DFT results

Crystal & Symmetry & Case & Method & Remark & Specific surface energy [J/m2] & measured \\
\hline
Nb$_{4}$Ta$_{3}$(110) surface & I4/mmm & 7.0 Å thick layer & SevenNet-l3i5 (machine-learned potential) & - & 1.97 & - \\
HfZnN$_{2}$(110) surface & I$\bar{4}$2d & 9.9 Å thick layer & DFT-r2SCAN & - & 1.83 & - \\
Pd$_{3}$V(111) surface & Pm$\bar{3}$m & 8.9 Å thick layer & DFT (LDA) & doubtful: it includes the strain energy of another functional's geometry & 2.18 & - \\
Ir3Ga2Al & P4/mmm & (110) surface, 8.5 Å film & DFT-r2SCAN & - & 1.53 & - \\
FePdTe$_{2}$(11$\bar{2}$0) surface & P$\bar{3}$m1 & 8.0 Å thick layer & DFT-PBEsol & - & 0.68 & - \\
NiRh$_{8}$(110) surface & I4/mmm & 16.9 Å thick layer & DFT-HSE06 & doubtful: it includes the strain energy of another functional's geometry & 2.57 & - \\
CoIr$_{2}$Ti$_{4}$(0001) surface & R$\bar{3}$m & 13.8 Å thick layer & BEEF-vdW & doubtful: it includes the strain energy of another functional's geometry & 1.44 & - \\
RhLaPF(101) surface & P4/nmm & 10.7 Å thick layer & DFT-HSE06 & doubtful: it includes the strain energy of another functional's geometry & 1.00 & - \\
scandium monotelluride(11$\bar{2}$0) surface & P6$_{3}$/mmc & 8.1 Å thick layer & HISS & doubtful: it includes the strain energy of another functional's geometry & 0.69 & - \\
RuMo$_{2}$V$_{3}$(010) surface & Cmmm & 19.2 Å thick layer & SG4 & doubtful: it includes the strain energy of another functional's geometry & 3.09 & - \\
Ni$_{2}$Rh$_{4}$Ti$_{2}$B(101) surface & I4/mmm & 13.2 Å thick layer & DFT-HSE06 & doubtful: it includes the strain energy of another functional's geometry & 2.39 & - \\
HfTiNiSi2 & I-4m2 & (100) surface, 5.7 Å film & DFT-PBEsol & - & 1.87 & - \\
RuSc$_{4}$Mg$_{3}$(110) surface & P4/mmm & 11.4 Å thick layer & PET-OMat-S (machine-learned potential) & - & 1.12 & - \\
Ga$_{3}$La(010) surface & C2/m & 10.6 Å thick layer & r2SCAN+SOC & doubtful: it includes the strain energy of another functional's geometry & 1.01 & - \\
ZnRh$_{4}$Zr$_{2}$Sc(11$\bar{2}$0) surface & R$\bar{3}$m & 11.2 Å thick layer & DFT-PBEsol & - & 1.79 & - \\
Mn$_{3}$Sr$_{2}$As$_{2}$O$_{2}$(100) surface & I4/mmm & 3.9 Å thick layer & DFT-PBEsol & - & 1.20 & - \\
Al$_{4}$Np(100) surface & Imma & 4.4 Å thick layer & PET-OMat-S (machine-learned potential) & not the ground state & 1.20 & - \\
CaSr$_{4}$O$_{5}$(110) surface & I4/m & 16.9 Å thick layer & MACE-MPA-0+D3(BJ) (machine-learned potential) & - & 1.20 & - \\
europium dihydride(001) surface & Pnma & 6.9 Å thick layer & DFT-r2SCAN & doubtful: it includes the strain energy of another functional's geometry & 0.82 & - \\
AlGaAs$_{2}$(100) surface & Imm2 & 3.7 Å thick layer & PET-OMAD-S (machine-learned potential) & - & 0.27 & - \\
SnBa$_{3}$N(11$\bar{2}$0) surface & P6$_{3}$/mmc & 7.6 Å thick layer & r2SCAN+SOC & doubtful: it includes the strain energy of another functional's geometry & 0.49 & - \\
Cr$_{2}$Sr$_{3}$O$_{8}$(100) surface & C2 & 12.9 Å thick layer & DFT-PBEsol & - & 0.65 & - \\
B1 cadmium(II) oxide(001) surface & - & 16.5 Å thick layer & DFT-PBEsol & - & 0.68 & CdO (Fm-3m): mean surface energy = 0.5 J/m² (rough surface enthalpy from heat of dissolution of powder, heat of solution calorimetry) \\
CuScOS(100) surface & P4/nmm & 12.6 Å thick layer & SevenNet-l3i5+D3(BJ) (machine-learned potential) & - & 1.25 & - \\